First-principles data

According to HSE06 + spin-orbit coupling, silicon contacted by amorphous Ti0.50Si0.50 (sample 14) with As in place of Si at site 1 of plane 2 (4 neighboring Si atoms) has an E_seg (bulk → site) of -0.723 eV and an electron barrier height shift of -0.103 eV. At the PET-MAD (a learned potential, unrelaxed) level, substitutional S on Ge site 1 (3 Ti, 1 Ge and 1 Si neighbors) in the amorphous Ti0.50(Si,Ge)0.50 contact film on Si0.5Ge0.5 (sample 16) shows an E_seg (bulk → site) of -2.34 eV. According to r2SCAN (our DFT code, unrelaxed), silicon contacted by amorphous Ti0.50Si0.50 (sample 20) with Se in place of Si at site 1 of plane 2 (4 neighboring Si atoms) has an E_seg (bulk → site) of -0.733 eV and an electron barrier height shift of -0.600 eV. At the r2SCAN (VASP, relaxed, force limit: 0.01) level, boron replacing silicon at site 2 (surrounded by 3 Ge and 1 Si) in atomic layer 4 of sample 4 of an amorphous Ti0.33(Si,Ge)0.67 contact on Si0.5Ge0.5 shows an E_seg (bulk → site) of -0.256 eV, an electron barrier height shift of 0.686 eV and a dopant-induced volume change of -10.0 Å3. At the HSE06 + spin-orbit coupling level, sample 15 of the Si/amorphous Ti0.50Si0.50 junction with Si replaced by Ga at site 10 of the film (neighbour shell of 6 Ti and 2 Si) shows an E_seg (bulk → site) of -0.76 eV and an electron barrier height shift of -0.081 eV. According to r2SCAN (VASP, relaxed, cutoff ev: 450), B for Si in plane 5 (site 2, with 4 Si as neighbours) at a contact of amorphous Ti0.50Si0.50 on Si, sample 1 has an E_seg (bulk → site) of -0.548 eV, an electron barrier height shift of 0.854 eV and a dopant-induced volume change of -11.8 Å3. According to PET-MAD (a learned potential, unrelaxed), phosphorus replacing silicon at site 1 (surrounded by 2 Ge and 2 Si) in atomic layer 2 of sample 15 of an amorphous Ti0.50(Si,Ge)0.50 contact on Si0.5Ge0.5 has an E_seg (bulk → site) of -0.425 eV. At the PET-MAD (a learned potential, unrelaxed) level, the Ga-doped a-Ti0.50(Si,Ge)0.50/Si0.5Ge0.5 interface (sample 3, dopant on Si site 1 in layer 1, coordination 1 Ti + 1 Ge + 2 Si) shows an E_seg (bulk → site) of 0.112 eV. At the HSE06 + spin-orbit coupling level, silicon contacted by amorphous Co0.50Si0.50 (sample 1) with P in place of Si at site 1 of plane 5 (4 neighboring Si atoms) shows an E_seg (bulk → site) of -0.775 eV and an electron barrier height shift of -0.963 eV. According to HSE06 (our DFT code, unrelaxed), silicon contacted by amorphous Ti0.50Si0.50 (sample 11) with In in place of Si at site 1 of plane 4 (4 neighboring Si atoms) has an E_seg (bulk → site) of -0.94 eV and an electron barrier height shift of 0.653 eV. At the HSE06 + spin-orbit coupling level, Sb for Si in plane 5 (site 4, with 4 Si as neighbours) at a contact of amorphous Ti0.50Si0.50 on Si, sample 14 shows an E_seg (bulk → site) of -0.486 eV and an electron barrier height shift of -0.788 eV. At the r2SCAN (VASP, relaxed) level, substitutional Se on Ge site 2 (3 Ti, 2 Ge and 1 Si neighbors) in the amorphous Ti0.50(Si,Ge)0.50 contact film on Si0.5Ge0.5 (sample 23) shows an E_seg (bulk → site) of -2.01 eV, an electron barrier height shift of -0.0226 eV and a dopant-induced volume change of -1.01 Å3.